C$_{2}$H$_{4}$* → CH$_{2}$CH* + H* on Mo(110) precovered with 8.0 O/nm², 1.12 nm² cell by rev-vdW-DF2 (remark: this method missed its lab check on clean surfaces' barriers; the layer rearranges into a higher form than its reference, and a lower one may exist) => E$_{a}$ from the adsorbed reactant 0.74 eV, reverse reaction barrier with respect to separately adsorbed products 0.63 eV, change in transition-state energy from the clean surface, with both energies relative to the gas 0.81 eV
the reaction SiHOH* → OH* + SiH* on Si-terminated hexagonal MoSi2(10-11) by optB88-vdW//rev-vdW-DF2 (remark: the same calculation in rev-vdW-DF2 missed its lab check) => E$_{a}$ from the adsorbed reactant 0.23 eV
the reaction CHOH* → CH* + OH* on Ru(0001) by RPBE//rev-vdW-DF2 => E$_{a}$ from the adsorbed reactant 0.34 eV
CH$_{3}$NCH* dissociation to CH$_{2}$NCH* + H* at the (111) surface of iridium by rev-vdW-DF2 (remark: this method missed its lab check) => E$_{a}$ from the adsorbed reactant 0.83 eV
CO$_{2}$(ads) → CO(ads) + O(ads) on Rh(211) at an O precoverage of 15.0 nm⁻², 1.07 nm² cell by r2SCAN+rVV10//rev-vdW-DF2 (remark: the same calculation in rev-vdW-DF2 missed its lab check on clean surfaces' barriers; the surface itself rearranges; the barrier may be too high, as the path starts above the reactants' lowest state; the layer rearranges into a higher form than its reference, and a lower one may exist; the search may have missed a lower arrangement of the layer; the slab's lower magnetic state isn't used) => E$_{a}$ from the adsorbed reactant 2.32 eV
surface reaction CH$_{3}$N(C)CH$_{2}$CHNC_ads → CH$_{3}$N(C)CH$_{2}$CH_ads + CN_ads at the Al/Co-terminated (110) surface of CoAl by optB88-vdW//rev-vdW-DF2 (remark: the same calculation in rev-vdW-DF2 missed its lab check) => E$_{a}$ from the adsorbed reactant 0.92 eV